[r2SCAN+U] Li₂FeRhO₄ [#74]: calculated bandgap = 1.2 eV